Computed values

TaMo7 [P4/mmm] by HSE (remark: without LO-TO splitting) -> highest Γ-point phonon frequency 267 cm^-1